| Formula | System | Theory | Remark | Mo-Mo bond length (min) [Å] | Longest Mo–Mo bond [Å] | Interatomic distance of the Mo-N bond (substrate to adsorbate) [Å] |
|---|---|---|---|---|---|---|
| clean Mo(110) | surface Mo atom (bonded to 10 Mo, and to N of the adsorbate; 0.2 Å above the adsorbate-free surface's top heavy atom; one of 3 alike) beside intact adsorbed W(NtBu)2(NMe2)2, coverage 0.65 × 10¹⁴ cm⁻² | r2SCAN+rVV10 | partly dissociated, with a bond stretched by over 18%; at best metastable, as a reacted form is lower | 2.63 | 3.22 | 2.17 |